Task: estimate the DFT-PBEsol result for Nb2CSi (P-6m2) (constrained to the W2CSi lattice).
Answer: mean distance to the nearest neighbour 2.278 Å and mean distance from the Nb site to its 3 nearest neighbours 2.186 Å

Q: What does DFT-PBEsol give for ordered In0.5Ga0.5N (P3m1) (-3% biaxial strain in (0001), no Poisson relaxation)?
A: The mean distance to the nearest neighbour is 1.957 Å, the shortest distance from In to its first shell of neighbours is 2.066 Å and the longest distance from In to its first shell of neighbours is 2.128 Å.

Q: What does DFT-PBEsol give for MgCu2 (P6/mmm) (on the lattice of LaCu2)?
A: The mean distance to the nearest neighbour is 2.678 Å and the mean distance from the Mg site to its 12 nearest neighbours is 3.099 Å.

Q: What does DFT-PBEsol give for intermetallic Cu3Sn (Pm-3m) (constrained to the Pt3Sn lattice)?
A: The mean distance to the nearest neighbour is 2.832 Å and the mean distance from the Cu site to its 12 nearest neighbours is 2.832 Å.

Q: What does DFT-PBEsol give for strontium magnesium arsenide (SrMg2As2) (P-3m1) (constrained to the CaMg2As2 lattice)?
A: The mean distance to the nearest neighbour is 2.720 Å and the mean distance from the Sr site to its 6 nearest neighbours is 3.081 Å.

Task: estimate the DFT-PBEsol result for ordered AlP0.5Sb0.5 (P3m1) (-4.5% biaxial strain in (0001), no Poisson relaxation).
Answer: mean distance to the nearest neighbour 2.390 Å, shortest distance from Al to its first shell of neighbours 2.333 Å and longest distance from Al to its first shell of neighbours 2.602 Å

Q: What does DFT-PBEsol give for intermetallic ZnPt (P-6m2) (constrained to the LiPt lattice)?
A: The mean distance to the nearest neighbour is 2.621 Å and the mean distance from the Zn site to its 12 nearest neighbours is 2.672 Å.

Task: estimate the DFT-PBEsol result for beta-MoB2 (R-3m) (+1.5% biaxial strain in the (0001) plane, other dimensions held).
Answer: mean distance to the nearest neighbour 1.948 Å, shortest distance from Mo to its first shell of neighbours 2.219 Å and longest distance from Mo to its first shell of neighbours 2.369 Å

Q: What does DFT-r2SCAN give for cesium mercury bromide (CsHgBr3) (Pm-3m) (constrained to the CsCdBr3 lattice)?
A: The mean distance to the nearest neighbour is 3.002 Å and the mean distance from the Hg site to its 6 nearest neighbours is 2.772 Å.

Q: What does DFT-PBEsol give for hafnium vanadium niobium nitride (HfV2NbN4) (P-6m2)?
A: The mean distance to the nearest neighbour is 2.105 Å, the lattice constant a is 2.899 Å, the lattice constant c is 10.61 Å and the mean distance from the V site to its 6 nearest neighbours is 2.080 Å.

Q: What does DFT-PBEsol give for B2 ScCu (constrained to the ScPt lattice)?
A: The mean distance to the nearest neighbour is 2.824 Å and the mean distance from the Cu site to its 8 nearest neighbours is 2.824 Å.

Q: What does DFT-r2SCAN give for GeSi3 (P-4m2) (-2.4% biaxial strain in the (001) plane, other dimensions held)?
A: The mean distance to the nearest neighbour is 2.332 Å, the shortest distance from Si to its first shell of neighbours is 2.324 Å and the longest distance from Si to its first shell of neighbours is 2.355 Å.

Q: What does DFT-PBEsol give for hexagonal InN ([11-20] axis strained by +3.6%, remaining dimensions unchanged)?
A: The mean distance to the nearest neighbour is 2.176 Å, the shortest distance from In to its first shell of neighbours is 2.176 Å and the longest distance from In to its first shell of neighbours is 2.184 Å.

Q: What does DFT-PBEsol give for molybdenum vanadium carbide (MoVC) (P3m1) (constrained to the TaVC lattice)?
A: The mean distance to the nearest neighbour is 2.064 Å and the mean distance from the Mo site to its 3 nearest neighbours is 2.118 Å.

Task: estimate the DFT-PBEsol result for intermetallic PdTi (P4/mmm) (constrained to the PdCd lattice).
Answer: mean distance to the nearest neighbour 2.807 Å and mean distance from the Ti site to its 12 nearest neighbours 2.872 Å

Task: estimate the DFT-r2SCAN result for intermetallic TiGa2 (I4/mmm) (constrained to the TiAl2 lattice).
Answer: mean distance to the nearest neighbour 2.762 Å and mean distance from the Ga site to its 12 nearest neighbours 2.843 Å

Task: estimate the DFT-PBEsol result for Al2BP3 (P3m1) (-2.4% biaxial strain in (0001), no Poisson relaxation).
Answer: mean distance to the nearest neighbour 2.139 Å, shortest distance from B to its first shell of neighbours 1.955 Å and longest distance from B to its first shell of neighbours 2.131 Å

Task: estimate the DFT-PBEsol result for C15 SrIr2 (+3% biaxial strain in (001), no Poisson relaxation).
Answer: mean distance to the nearest neighbour 2.889 Å, shortest distance from Ir to its first shell of neighbours 2.742 Å and longest distance from Ir to its first shell of neighbours 2.782 Å

Task: estimate the DFT-PBEsol result for yttrium carbide (Y2C) (R-3m) (-3% biaxial strain in (0001), no Poisson relaxation).
Answer: mean distance to the nearest neighbour 2.410 Å, shortest distance from Y to its first shell of neighbours 2.410 Å and longest distance from Y to its first shell of neighbours 2.410 Å

Task: estimate the DFT-PBEsol result for CdCNi3 (Pm-3m) (constrained to the MgCNi3 lattice).
Answer: mean distance to the nearest neighbour 2.042 Å and mean distance from the Cd site to its 12 nearest neighbours 2.667 Å

Q: What does DFT-PBEsol give for hafnium titanium nitride (Hf2TiN3) (P-3m1) (constrained to the Hf2ZrN3 lattice)?
A: The mean distance to the nearest neighbour is 2.246 Å and the mean distance from the Ti site to its 6 nearest neighbours is 2.229 Å.

Q: What does DFT-PBEsol give for beryllium zinc sulfide (BeZnS2) (R3m) ([0001] axis strained by +1.5%, remaining dimensions unchanged)?
A: The mean distance to the nearest neighbour is 2.165 Å, the shortest distance from Be to its first shell of neighbours is 2.099 Å and the longest distance from Be to its first shell of neighbours is 2.184 Å.

Task: estimate the DFT-PBEsol result for Cu2RhPt (I4/mmm) (on the lattice of Ru2RhPt).
Answer: mean distance to the nearest neighbour 2.675 Å and mean distance from the Cu site to its 12 nearest neighbours 2.690 Å

Task: estimate the DFT-PBEsol result for gallium aluminum phosphide (GaAl2P3) (I-4m2) ([001] axis strained by +1.6%, remaining dimensions unchanged).
Answer: mean distance to the nearest neighbour 2.376 Å, shortest distance from Al to its first shell of neighbours 2.377 Å and longest distance from Al to its first shell of neighbours 2.380 Å

Q: What does DFT-PBEsol give for periclase (MgO) (sheared by +4.5% between the [110] and [001] axes)?
A: The mean distance to the nearest neighbour is 2.108 Å, the shortest distance from Mg to its first shell of neighbours is 2.108 Å and the longest distance from Mg to its first shell of neighbours is 2.109 Å.

Q: What does DFT-PBEsol give for rock-salt ZrN (Fm-3m) (+3.6% biaxial strain in (001), no Poisson relaxation)?
A: The mean distance to the nearest neighbour is 2.276 Å, the shortest distance from N to its first shell of neighbours is 2.276 Å and the longest distance from N to its first shell of neighbours is 2.358 Å.

Q: What does DFT-PBEsol give for NiSi3P4 (I-42m) (+2% biaxial strain in the (001) plane, other dimensions held)?
A: The mean distance to the nearest neighbour is 2.218 Å, the shortest distance from P to its first shell of neighbours is 2.167 Å and the longest distance from P to its first shell of neighbours is 2.312 Å.

Q: What does DFT-PBEsol give for intermetallic TaNbMo (I4mm) (constrained to the TaWMo lattice)?
A: The mean distance to the nearest neighbour is 2.725 Å and the mean distance from the Nb site to its 14 nearest neighbours is 2.943 Å.

Task: estimate the DFT-PBEsol result for intermetallic LaAg (Pm-3m) (constrained to the LaZn lattice).
Answer: mean distance to the nearest neighbour 3.194 Å and mean distance from the Ag site to its 8 nearest neighbours 3.194 Å

Task: estimate the DFT-PBEsol result for ordered ZnS0.5Se0.5 (P-4m2) (-3% biaxial strain in (001), no Poisson relaxation).
Answer: mean distance to the nearest neighbour 2.309 Å, shortest distance from S to its first shell of neighbours 2.287 Å and longest distance from S to its first shell of neighbours 2.287 Å

Q: What does DFT-PBEsol give for zinc-blende AlP (F-43m) (+3% biaxial strain in (001), no Poisson relaxation)?
A: The mean distance to the nearest neighbour is 2.416 Å, the shortest distance from P to its first shell of neighbours is 2.416 Å and the longest distance from P to its first shell of neighbours is 2.416 Å.

Task: estimate the DFT-PBEsol result for ScAlNAs (P3m1) (constrained to the GaAlNAs lattice).
Answer: mean distance to the nearest neighbour 2.039 Å and mean distance from the Sc site to its 3 nearest neighbours 2.093 Å